Computed values

formula, space group, system, method, remark, result
amorphous phase of GeSe2, -, "one He atom, saddle point at a single cell's diffusion bottleneck, whose center is 2.21 Å from the closest atom of the guest-free glass, closest contact d(He–Se) = 2.81 Å", r2SCAN+rVV10, a learned potential made the glass, q_Bader(He) -0.04 e; max. glass-atom displacement 0.67 Å; strain energy E_strain of the host glass 0.12 eV
TiC, Fm-3m, "He trapped at a vacancy of Ti, He with 5 Ti and 14 C neighbors, host C shifted to off-lattice positions", r2SCAN meta-GGA, -, He Bader charge -0.10 e; volume of the He atom's Bader basin 5.8 Å3